K3AgMg4(AsO4)2(PO4)2·4H2O (space group P1) (gap: G0W0) was studied in G₀W₀@r²SCAN (remark: may be a smaller cell's indirect gap), where its theoretical minimum direct G0W0 band gap without excitonic effects equals 6.41 eV.
Within G₀W₀@r²SCAN, triclinic K2(NO2)(NO3) (space group P1, no. 1) (gap: G0W0) is found to have a theoretical minimum direct G0W0 band gap without excitonic effects of 7.36 eV.
Within G₀W₀@r²SCAN, orthorhombic beryllium silicon nitride (gap: G0W0) is found to have a theoretical minimum direct G0W0 band gap without excitonic effects of 7.59 eV.